[DFT-PBEsol] NbCrN2 [P4/mmm, no. 123], ISPIN = 1: volume = 9.4 Å³/atom